Calculated properties

- β-CuCNS (R3m, No. 160), -2% equibiaxial strain in (10-10): WC energy relative to the unstrained structure 5.704 meV/atom, direction-averaged in-plane stress σip (positive for tension) -2.677 GPa
- A15 CoV3, -2% equibiaxial strain in (110): PET-OMat-S (machine-learned potential) energy relative to the unstrained structure 11.29 meV/atom, direction-averaged in-plane stress σip (positive for tension) -7.479 GPa
- NaCl, +1.5% equibiaxial strain in (110): PET-OMAD-S (machine-learned potential) energy relative to the unstrained structure 1.494 meV/atom, direction-averaged in-plane stress σip (positive for tension) 0.710 GPa
- SnMn16Ge (C2/m, No. 12), +1.2% strain applied along the [010] axis: r²SCAN energy relative to the unstrained structure 1.190 meV/atom, stress along the uniaxial loading direction (positive for tension) 2.954 GPa
- ZnNa2Br4 (Cmmm, No. 65), (001) in-plane biaxial strain of +2%, no out-of-plane cell relaxation: GGA-PBEsol energy relative to the unstrained structure 1.821 meV/atom, direction-averaged in-plane stress σip (positive for tension) 0.660 GPa
- In2HgPt3 (P4/mmm, No. 123), +1.5% equibiaxial strain in (001): GGA-PBEsol (remark: doubtful) energy relative to the unstrained structure 1.759 meV/atom
- Sn2MgSrSe4 (Cmmm, No. 65), +3% equibiaxial strain in (100): PET-OMAD-S (machine-learned potential) energy relative to the unstrained structure 13.39 meV/atom, direction-averaged in-plane stress σip (positive for tension) 2.635 GPa
- CSi5 (R32), +1% biaxial strain in the (0001) plane: N12 energy relative to the unstrained structure 2.571 meV/atom, direction-averaged in-plane stress σip (positive for tension) 2.798 GPa
- Cu3SrGe4O12 (Im-3, No. 204), -1% equibiaxial strain in (001): PET-OMat-S (machine-learned potential) energy relative to the unstrained structure 2.465 meV/atom, direction-averaged in-plane stress σip (positive for tension) -4.018 GPa
- TeSe3O (P1, No. 1), +4.5% strain applied along the [010] axis: PET-OMAD-S (machine-learned potential) energy relative to the unstrained structure 3.500 meV/atom, stress along the uniaxial loading direction (positive for tension) 0.971 GPa
- SnGeSi6 (I-4, No. 82), -1.2% equibiaxial strain in (100): GFN1-xTB (tight binding) energy relative to the unstrained structure 2.582 meV/atom, direction-averaged in-plane stress σip (positive for tension) -1.497 GPa
- La4Pt2Pd2As3P (C2), +2% biaxial strain in the (001) plane, other dimensions held: GGA-PBEsol (remark: doubtful) energy relative to the unstrained structure 15.60 meV/atom
- B1 NbC, +3.38% shear, axes [110] and [001]: WC energy relative to the unstrained structure 6.757 meV/atom, shearing stress (τ) 5.945 GPa
- thortveitite-type In2Ge2O7 (C2/m, No. 12), (100) in-plane biaxial strain of -3.6%, no out-of-plane cell relaxation: TM energy relative to the unstrained structure 36.73 meV/atom, direction-averaged in-plane stress σip (positive for tension) -12.29 GPa
- scheelite WSrO4, +4.5% shear, axes [001] and [100]: r²SCAN energy relative to the unstrained structure 3.245 meV/atom, shearing stress (τ) 1.544 GPa
- brunogeierite (GeFe2O4), -2% equibiaxial strain in (111): PET-OMat-S (machine-learned potential) energy relative to the unstrained structure 6.556 meV/atom, direction-averaged in-plane stress σip (positive for tension) -4.941 GPa
- Nb3MoRu2 (P4/mmm), -0.75% uniaxial strain along [001]: PET-OMAD-S (machine-learned potential) energy relative to the unstrained structure 0.750 meV/atom, stress along the uniaxial loading direction (positive for tension) -2.021 GPa
- Cu2CrSe4 (I-42m), +2% uniaxial strain along [001]: r2SCAN+rVV10 energy relative to the unstrained structure 0.702 meV/atom, stress along the uniaxial loading direction (positive for tension) 0.575 GPa
- Hg2Be2SeTe3 (P3m1), +2.4% biaxial strain in the (10-10) plane: GGA-PBEsol energy relative to the unstrained structure 8.817 meV/atom, direction-averaged in-plane stress σip (positive for tension) 2.204 GPa
- bcc Fe (Im-3m), +2% biaxial strain in the (110) plane: LDA (remark: doubtful) energy relative to the unstrained structure 11.29 meV/atom
- CdCu2GeSe2Te2 (C2, No. 5), -2.4% equibiaxial strain in (010): MACE-MPA-0 (machine-learned potential) energy relative to the unstrained structure 4.642 meV/atom, direction-averaged in-plane stress σip (positive for tension) -1.174 GPa
- CdPb2Br6 (P-31m, No. 162), uniaxial ε_[11-20] = -1.5%, ε⊥ = 0: LDA energy relative to the unstrained structure 0.996 meV/atom, stress along the uniaxial loading direction (positive for tension) -0.729 GPa
- HfCaNa2Te4 (P2/m, No. 10), +1% equibiaxial strain in (010): r2SCAN+D3(BJ)-ATM energy relative to the unstrained structure 1.252 meV/atom, direction-averaged in-plane stress σip (positive for tension) 0.662 GPa
- Sn2SrRb2S4 (C2/m, No. 12), +2% equibiaxial strain in (001): r²SCAN energy relative to the unstrained structure 3.500 meV/atom, direction-averaged in-plane stress σip (positive for tension) 0.915 GPa